First-principles data

| compound | system | method | remark | ⁶⁷Zn NMR quadrupolar coupling parameter C_Q [MHz] |
|---|---|---|---|---|
| amorphous GaZnO_x (Ga/Zn = 1/2) | Zn atom (bonded to 4 O; 3.34 Å from the defect) at an O vacancy holding one H (charge -1; as H on metal; the missing O was bonded to 2 Ga and 1 Zn; nearest metals Zn at 1.6 Å, Ga at 1.8 Å, Zn at 3.0 Å, Ga at 3.2 Å and Zn at 3.3 Å) | LAK on r2SCAN geometries | such values missed their lab check; a learned potential made the glass; metals trap two of the electrons, and in HSE06 such forms are almost never as stable as charge +1 | -18.4 |
| glassy InGaZnO₄ | Zn atom (bonded to 4 O at 1.93 to 2.07 Å), quenched, defect-free, sample ID 8 | HSE06 on r2SCAN geometries | such values missed their lab check; a learned potential made the glass | 19.1 |